We ran r2SCAN+D3(BJ)-ATM on Ti3CaSr2O9 (P4/mmm) and found that its cell volume per atom is 11.7 Å^3/atom.